Calculations on La4CoSn2 in I4/mmm with r2SCAN yield a bulk modulus of 53 GPa.